Simulation summary

elementary step SiH* → H* + Si* on O/Ru(0001) (O precoverage 11.8 nm⁻²), periodic surface cell of 1.02 square nanometres by harmonic transition-state theory on optB88-vdW//rev-vdW-DF2 (remark: the same calculation in rev-vdW-DF2 missed its lab check on clean surfaces' barriers; the barrier may be too high, as the path starts above the reactants' lowest state) -> log10 kf(200 °C) in s⁻¹ 7.1, log10 kf(300 °C) in s⁻¹ 8.3, log10 kf(400 °C) in s⁻¹ 9.0, log10 of the backward rate constant in site⁻¹ s⁻¹ at 300 °C and unit coverages 11.6
HCHO* dissociation to CH2* + O* at the (110) surface of molybdenum by harmonic transition-state theory on r2SCAN+rVV10//rev-vdW-DF2 (remark: the same calculation in rev-vdW-DF2 missed its lab check on barriers) -> log10 kf(200 °C) in s⁻¹ 8.7, log10 kf(300 °C) in s⁻¹ 9.5, log10 kf(400 °C) in s⁻¹ 10.1, log10 of the backward rate constant in site⁻¹ s⁻¹ at 300 °C and unit coverages -6.6, log10 of the reactive uptake coefficient per gas-surface collision at T = 300 °C 0.0